Calculated properties

ordered Cd0.75Zn0.25Se0.25Te0.75 [No. 160], under 0.5 GPa pressure
functional: SCAN
electron effective mass: 0.08 electron masses

ordered W0.75Mo0.25O3 [No. 25], -3% uniaxial strain parallel to [001]
functional: DFT-PBEsol
remark: doubtful
electron effective mass: 0.22 electron masses

ordered Mg0.75Hg0.25F2 [No. 12]
functional: DFT-PBEsol
electron effective mass: 0.65 electron masses

ordered NaCl0.8Br0.2 [No. 166], under biaxial strain of +2.4% in the (0001) plane, other dimensions fixed
functional: DFT (LDA)
electron effective mass: 0.36 electron masses

W3MoSe4Te4 [Cm]
functional: DFT (LDA)
remark: doubtful
electron effective mass: 0.46 electron masses

Sn3PtS6Se2 [Cm]
functional: DFT-PBEsol
electron effective mass: 0.55 electron masses

NaK3S2 [Fd-3m]
functional: DFT (LDA)
electron effective mass: 0.30 electron masses

In3AlO6 [R3]
functional: optB86b-vdW
electron effective mass: 0.20 electron masses

Pb2O3 [No. 14]
functional: mBJ
remark: doubtful
electron effective mass: 1.87 electron masses

ScIn3O6 [R3]
functional: PBE+U
electron effective mass: 0.27 electron masses

HfZr2TiO8 [C222], -2% uniaxial strain along [100]
functional: DFT-PBEsol
electron effective mass: 0.85 electron masses

Pb6SnS7 [No. 148]
functional: DFT-PBE
remark: doubtful
electron effective mass: 0.15 electron masses

ordered AlAs0.5Sb0.5 [No. 160]
functional: DFT-PBEsol
electron effective mass: 0.11 electron masses

Cs3BrI2 [P4/mmm]
functional: DFT-PBEsol
electron effective mass: 0.29 electron masses

B1 BaO
functional: DFT-r2SCAN
electron effective mass: 0.50 electron masses
expt.: BaO (phase not stated): electron mass 0.59 m_e (600 K, Hall mobility)

SnC [No. 186], uniaxially strained by +3% along [1-100], zero transverse strain
functional: DFT-PBEsol
electron effective mass: 0.07 electron masses

Pb2SnTi3O9 [No. 164]
functional: DFT-r2SCAN
remark: doubtful
electron effective mass: 0.71 electron masses

TiSiC2 [No. 186], in the unit cell of HfSiC2
functional: DFT-r2SCAN
electron effective mass: 0.51 electron masses

wurtzite MgTe
functional: DFT-PBE
electron effective mass: 0.17 electron masses

Al2B3N3P2 [Cm], at 10 GPa
functional: DFT-PBE
remark: doubtful
electron effective mass: 0.48 electron masses

α-NaS, (0001)-plane biaxial strain: +2%
functional: DFT-PBE
electron effective mass: 0.38 electron masses

SiO2 [No. 182], (11-20)-plane biaxial strain: +0.75%
functional: PBE+D3
electron effective mass: 0.56 electron masses
expt.: SiO2 (amorphous): electron mass 0.5 m_e (film, tunnelling effective mass, thermally grown thin oxide, Fowler-Nordheim tunnelling)

ScInGeSiO7 [No. 1]
functional: DFT-PBEsol
electron effective mass: 0.43 electron masses

Cs2FCl [R-3m]
functional: DFT-r2SCAN
electron effective mass: 0.42 electron masses

Pb2AlTaO6 [No. 123], (001)-plane biaxial strain: +1%
functional: DFT-PBEsol
electron effective mass: 0.44 electron masses

InS, sheet, in-plane uniaxial ε = -1.6%, ⊥ shortest lattice translation
functional: DFT-PBE
electron effective mass: 0.25 electron masses

Cs2LiVS4 [Fddd], +2.4% uniaxial strain along [010], other dimensions held
functional: DFT-PBEsol
electron effective mass: 1.56 electron masses

rhombohedral BaTiO3, (0001)-plane biaxial strain: +2.4%
functional: DFT (LDA)
electron effective mass: 1.38 electron masses
expt.: unstrained BaTiO3 (P4mm): electron mass 6.5 m_e

ordered In0.5Al0.5S0.75Se0.25 [No. 6], (010)-plane biaxial strain: -0.75%
functional: DFT (LDA)
remark: doubtful
electron effective mass: 0.39 electron masses

forsterite (Mg2SiO4) [No. 62], +0.75% uniaxial strain parallel to [100]
functional: DFT-PBE
electron effective mass: 0.40 electron masses

InGaS3 [No. 8], (010)-plane biaxial strain: +1.5%
functional: DFT (LDA)
electron effective mass: 0.16 electron masses

GeHf2O6 [No. 21], (100)-plane biaxial strain: -2%
functional: DFT-r2SCAN
electron effective mass: 0.63 electron masses